First-principles data

Crystal  Space group  System  Functional  Result
HfNb2N  No. 129  +1% (001) biaxial strain  PBEsol  energy relative to the unstrained cell 2.768 meV/atom; mean in-plane stress, positive in tension 2.982 GPa
CdSiN2  I-42d  +1.2% biaxial strain in the (001) plane  PET-MAD-S 1.6+D3(BJ) (machine-learned potential)  energy relative to the unstrained cell 2.391 meV/atom; mean in-plane stress, positive in tension 2.664 GPa
hexagonal lanthanum oxide  -  +0.8% (10-10) biaxial strain  PBEsol  energy relative to the unstrained cell 0.651 meV/atom; mean in-plane stress, positive in tension 0.951 GPa
open-framework silicon (Si24)  -  uniaxial strain ∥ [010]: -1.6%  BEEF-vdW  energy relative to the unstrained cell 3.188 meV/atom; uniaxial stress, positive in tension -2.884 GPa